First-principles data

At the HSEsol level, Sn2Nb3Hf3 (space group R32, rhombohedral) (1 + 1 superlattice) shows a DOS within ~0.4 eV of E_F of 0.903 states/eV per atom.
According to LDA (VWN), ReWTe4 (space group P-6m2) (1 + 1 superlattice) has a DOS within ~0.4 eV of E_F of 0.561 states/eV per atom and a maximum local spin moment of 0.000 Bohr magnetons.
According to r²SCAN, B1 ZrC has a DOS within ~0.4 eV of E_F of 0.144 states/eV per atom, a modulus of rigidity (Hill average) of 173.2 GPa, an isotropic Young's modulus in the Voigt–Reuss–Hill (VRH) scheme of 415.5 GPa, a C11 of 476.2 GPa, a C12 of 107.9 GPa and a C44 of 166.2 GPa. When it is measured, the shear modulus is 172 GPa (single crystal, 298 K), the Young's modulus is 402 GPa (before irradiation), the C11 is 472 GPa (cubic, single crystal, 298 K), the C12 is 98.7 GPa (cubic, single crystal, 298 K) and the C44 is 159.3 GPa (rock salt, single crystal).
At the TASK level, PbPtPdYb (space group P4/mmm, tetragonal) (1 + 1 superlattice) shows a DOS within ~0.4 eV of E_F of 0.332 states/eV per atom.
At the mTASK level, Pd2Ni2GeSi (space group P4mm, tetragonal) (1 + 1 superlattice) shows a DOS within ~0.4 eV of E_F of 0.433 states/eV per atom.
At the TPSS level, Nb2CaSrO6 (space group P4/mmm, tetragonal) (1 + 1 superlattice) shows a DOS within ~0.4 eV of E_F of 0.252 states/eV per atom.
At the r²SCAN level, CdZnCu2Ni2Y2 (space group Pm, monoclinic) (1 + 1 superlattice) shows a DOS within ~0.4 eV of E_F of 0.560 states/eV per atom.
At the HSE12s level, WNi4CoFe2 (space group P4/mmm, tetragonal) (1 + 1 superlattice) shows a DOS within ~0.4 eV of E_F of 0.481 states/eV per atom, an electron spin polarization in an energy window around E_F of 3.00 % and a maximum local spin moment of 3.593 Bohr magnetons.
According to HSE06, AlZn2La4 (space group R-3m, rhombohedral) has a DOS within ~0.4 eV of E_F of 0.893 states/eV per atom.
According to LDA, V2TaZrGeSi (space group P4mm, tetragonal) (1 + 1 superlattice) has a DOS within ~0.4 eV of E_F of 0.509 states/eV per atom.
According to LDA, SnInCo (space group P4/mbm, tetragonal) (1 + 1 superlattice) has a DOS within ~0.4 eV of E_F of 0.745 states/eV per atom.
According to LDA, Zn2Ca3Sr3 (space group Pmmm, orthorhombic) (1 + 1 superlattice) has a DOS within ~0.4 eV of E_F of 0.887 states/eV per atom.
According to PBEsol, Al2Ga6SrBa (space group P4mm, tetragonal) (1 + 1 superlattice) has a DOS within ~0.4 eV of E_F of 0.283 states/eV per atom.
At the vdW-DF level, TiWRu6Al4 (space group Pmmm) (1 + 1 superlattice) shows a DOS within ~0.4 eV of E_F of 0.488 states/eV per atom.
At the MVS level, GaPd2Zr (space group P6_3/mmc, hexagonal) shows a DOS within ~0.4 eV of E_F of 0.574 states/eV per atom.
At the HSE06 level, CdMgTeSe (space group Cm, monoclinic) (2 + 2 superlattice) shows a DOS within ~0.4 eV of E_F of 0.045 states/eV per atom.